Simulation summary

formula  symmetry  theory  average volume per atom [Å³/atom]
monoclinic NbTe4I  C2/c  r²SCAN+D4  33.2